Simulation summary

[MACE-MPA-0 (machine-learned potential)] TaSi2 [P3212], neutral O interstitial, 27-atom cell, Ta-rich: E_form = 0.44 eV
[r2SCAN] rock-salt zirconium mononitride [Fm-3m], (001)-oriented surface, 9.1 Å film: surface energy σ = 1.62 J/m²
[PBE] potassium aluminum tetrafluoride [I-4m2]: formation energy per atom = -3.26 eV/atom
[PBE] magnesium zinc selenide MgZnSe2 [P-4m2], Fe at the Mg position, 1 in 8: a-axis length = 4.120 Å, unit-cell edge length c = 5.877 Å, average of the 4 shortest interatomic distances from the doping site = 2.470 Å, change in average atomic volume = -0.964 %
[PBEsol] lithium barium gallium phosphide LiBaGaP2 [I-4m2], (100)-oriented surface, 6.0 Å film: average nearest-neighbor distance = 2.532 Å, separation of the film's two opposite outermost atomic planes = 4.855 Å, minimum atomic pair distance r_min = 2.300 Å
[PBE+D3(BJ)] SnSiO4 [P21], (100) surface, 13.9 Å film (remark: doubtful: it includes the strain energy of another functional's geometry): surface energy σ = 0.42 J/m²
[PBE+D3] InGaSb2 [P3m1], (11-20) surface, 8.9 Å film: electron affinity χ = 3.73 eV
[RPBE] SSe3W2 [Cm], nanosheet, 2 layers (remark: doubtful): electron affinity χ = 3.91 eV
[LDA] NbW2 intermetallic [Fmmm], (010)-oriented surface, 6.8 Å film: D(E) averaged from about 0.2 eV below to about 0.2 eV above EF = 1.132 states/eV per atom
[PBEsol] neodymium gold silicide NdAu2Si2 [I4/mmm] (remark: not the ground state): D(E) averaged from about 0.2 eV below to about 0.2 eV above EF = 1.198 states/eV per atom, spin polarization around the Fermi energy = 76.35 %, highest spin magnetic moment among all atomic sites = 3.065 Bohr magnetons
[PBEsol] potassium tantalum niobium oxide K2TaNbO6 [P4/mmm], neutral antisite Nb on the Ta sublattice, 40-atom cell: average outward breathing displacement of the defect's nearest neighbours = -0.002 Å, largest displacement of a host atom = 0.005 Å
[WC] titanium osmium phosphide TiOsP [P31m], neutral Os monovacancy, 27-atom cell, from the pure elements (remark: doubtful: it includes the strain energy of another functional's geometry): E_form = 0.88 eV